At the r²SCAN level, CaCu₃Pt₄O₁₂ [Im3̄, cubic] shows a magnetic moment per atom of 0.00 Bohr magnetons per atom.
According to r2SCAN+U, Na₂FeInO₄ [P2/m, monoclinic] has a magnetic moment per atom of 0.00 Bohr magnetons per atom.
According to r2SCAN+rVV10, Na2ScPuSe4 [P2/m] has a magnetic moment per atom of 0.62 Bohr magnetons per atom.
According to r²SCAN, CuZnCr4Se8 [F-43m] has a magnetic moment per atom of 0.80 Bohr magnetons per atom.
According to r²SCAN, Rh2PtGe [Cmcm] has a magnetic moment per atom of 0.21 Bohr magnetons per atom.
According to r2SCAN+rVV10, LiPuBr₆ [C2/m, monoclinic] has a magnetic moment per atom of 0.00 Bohr magnetons per atom.
At the r²SCAN level, Sc₁₂Cu₅Sn [Immm, orthorhombic] shows a magnetic moment per atom of 0.03 Bohr magnetons per atom.
According to r²SCAN, Mo6FeRh3N2 [P21] has a magnetic moment per atom of 0.33 Bohr magnetons per atom.
At the r²SCAN level, TiPt₅Be₄ [P4/mmm, tetragonal] shows a magnetic moment per atom of 0.00 Bohr magnetons per atom.
According to r²SCAN, Nb13V3 [Amm2] has a magnetic moment per atom of 0.00 Bohr magnetons per atom.
At the r2SCAN+rVV10 level, TlCu₂RuCl₈ [P1̄, triclinic] shows a magnetic moment per atom of 0.00 Bohr magnetons per atom.
At the r²SCAN level, Ca2Y3Mg2 [Cmmm] shows a magnetic moment per atom of 0.05 Bohr magnetons per atom.